First-principles data

| compound | space group | case | theory | remark | result | measured |
|---|---|---|---|---|---|---|
| Al3InN4 | P3m1, No. 156 | at p = 8 GPa | DFT (r2SCAN) | - | change in volume -3.863 % | - |
| Ti6CO2 | P-31m, No. 162 | - | hybrid DFT (HSE06) | doubtful: it includes the strain energy of another functional's geometry | energy of formation -1.49 eV/atom | - |
| RuLaBa2O6 | R-3, No. 148 | - | hybrid DFT (HSE06) | not the ground state; without LO-TO splitting | top optical phonon 760 cm-1 | - |
| Sn2CuCa3 | P4/mmm, No. 123 | - | DFT (r2SCAN) | - | energy of formation -0.46 eV/atom | - |
| HfTi3Si2C6 | P3m1 | +0.75% biaxial strain in the (0001) plane | hybrid DFT (HSE06) | - | theoretical smallest direct gap 1.575 eV | - |
| Ga3Os | P4_2/mnm, No. 136 | - | DFT (r2SCAN) | without LO-TO splitting | top optical phonon 308 cm-1 | - |
| Ca2Bi2O7 | C2/m | on the lattice of Ca2V2O7 | hybrid DFT (HSE06) | - | theoretical band gap 2.25 eV | - |
| Zn2Mg3S3Se2 | Cm, No. 8 | - | vdW-DF2 | - | volume 24.3 Å³/atom | - |
| fluorite calcium fluoride | - | - | N12 | - | theoretical band gap 7.95 eV | band gap 12.0 eV (approximate value) |
| TiZr2TaN4 | Cmmm, No. 65 | - | DFT-PBEsol | - | density of states within about 0.2 eV of the Fermi level 0.399 states/eV per atom; shear modulus (Hill average) 172.3 GPa; Young's modulus (Hill average) 431.0 GPa; Poisson's ratio (Hill average) 0.251; longitudinal speed of sound in a polycrystal 7.627 km/s; transverse speed of sound in a polycrystal 4.397 km/s | - |
| Ga3AlPAs3 | Pmm2 | +1.5% uniaxial strain along [010], other dimensions held | r2SCAN+D3(BJ) | doubtful | mean electronic relative permittivity 10.28; long-wavelength refractive index (mean over directions) 3.206 | - |
| antimony selenoiodide | P3m1, No. 156 | - | PBE0 | - | theoretical band gap 2.12 eV | SbSeI (Pnma): band gap 1.66 eV (indirect) |
| M-type lutetium tantalate | C2/c, No. 15 | (001) in-plane biaxial strain of -2.4% | DFT (r2SCAN) | - | longest distance from O to its first shell of neighbours 1.962 Å; strain normal to the (001) plane 2.197 % | - |
| In4Ag2Y | P4/mmm, No. 123 | - | hybrid DFT (HSE06) | - | theoretical band gap 0.00 eV | - |
| Ru3WTi4 | I4/mmm, No. 139 | - | WC | doubtful: it includes the strain energy of another functional's geometry | energy of formation -0.55 eV/atom | - |
| BeAg2SiS4 | I-4 | - | DFT-PBEsol | - | static permittivity 9.1 | - |
| MoW2S5Se | Cm, No. 8 | - | PET-OMAD-S+D3(BJ) (machine-learned potential) | - | lowest optical phonon at the zone centre (negative if imaginary) 113.8 cm⁻¹ | - |
| Be4Se3O | P-43m | - | DFT-PBEsol | - | hole mass (harmonic mean over directions) 0.459 m_e; shear modulus (Hill average) 66.12 GPa; Young's modulus (Hill average) 161.9 GPa; elastic constant C11 161.2 GPa; elastic constant C12 66.10 GPa | - |
| CdAgNaGeSe4 | I-4, No. 82 | - | vdW-DF3-opt1 | - | energy of formation -0.49 eV/atom | - |
| BSiPN4 | R3, No. 146 | (10-10) in-plane biaxial strain of +4.5% | optPBE-vdW | - | energy relative to the unstrained cell 63.27 meV/atom; mean in-plane stress, positive in tension 17.88 GPa | - |
| cerium oxytelluride | P-3m1, No. 164 | - | DFT-PBEsol | - | lowest optical phonon at the zone centre (negative if imaginary) 106.0 cm⁻¹ | - |
| Hf2SnGeO8 | Cmmm | - | PET-OMAD-S (machine-learned potential) | without LO-TO splitting | top optical phonon 770 cm-1 | - |
| silver difluoride | P2_1/c, No. 14 | - | DFT-PBEsol | - | lowest optical phonon at the zone centre (negative if imaginary) 54.80 cm⁻¹ | - |
| ReK2RbO4 | I-4, No. 82 | (001) in-plane biaxial strain of -1.6% | r2SCAN+rVV10 | - | volume 18.6 Å³/atom | - |
| TiBC | P6_3/mmc, No. 194 | - | DFT-PBEsol | - | energy of formation -0.60 eV/atom | - |
| Li2RbCsS2 | P4mm, No. 99 | - | SG4 | - | volume 24.2 Å³/atom | - |
| Ca2Pd3Si | R-3m | +2% biaxial strain in the (11-20) plane | hybrid DFT (HSE06) | - | volume 18.8 Å³/atom | - |
| PbSnTe2 | R3m | -1.2% uniaxial strain along [1-100] | hybrid DFT (HSE06) | - | theoretical band gap 0.63 eV | - |
| Hf3ZrTi2Au3Cu3 | Cmm2 | - | DFT-PBEsol | doubtful: it relaxed to a cell whose proportions differ from the given one's by over 8% | longitudinal speed of sound in a polycrystal 4.357 km/s; transverse speed of sound in a polycrystal 2.294 km/s; elastic Debye temperature 297.7 K | - |
| CaSrNI | P-3m1, No. 164 | (0001) in-plane biaxial strain of -1.5% | DFT (r2SCAN) | - | lowest optical phonon at the zone centre (negative if imaginary) 49.49 cm⁻¹; mean electronic relative permittivity 5.144; long-wavelength refractive index (mean over directions) 2.268; birefringence (extraordinary less ordinary index) 0.011 | - |
| GaCsSe2 | C2/c, No. 15 | - | DFT-PBEsol | - | lowest optical phonon at the zone centre (negative if imaginary) 25.02 cm⁻¹; mean electronic relative permittivity 4.583; long-wavelength refractive index (mean over directions) 2.141 | - |
| Pb2O3 | P21/c | at 16 GPa | DFT (r2SCAN) | - | longest distance from Pb to its first shell of neighbours 2.760 Å; change in volume -12.20 % | - |